Formula & Symmetry & Case & Theory & Remark & Substitution energy [eV] \\
\hline
Pt7Cu & Fm-3m & Rh substituting for Pt (next to 12 Pt), 1 in 28 & r2SCAN+rVV10 & - & -0.08 \\
Ru2Al3 & I4/mmm & Ti(Ru), sublattice concentration 1/10 & rVV10 & doubtful: it includes the strain energy of another functional's geometry & 0.94 \\
MgLaNO & Pca21 & Ga(Mg), sublattice concentration 1/8 & HSE06 & - & 2.07 \\
Hf2S & P-3m1 & Zr substituting for Hf, 1 in 18 & r²SCAN & - & -0.16 \\